Calculated properties

SrPt2SnAs (space group P21/m), (010) surface, 4.5 Å film; r2SCAN; work function: 3.5 eV
AlLa$_{2}$Mg (space group P4/mmm, No. 123), (110) facet, 5.3-Å-thick slab; r²SCAN+D3(BJ)-ATM; work function: 3.2 eV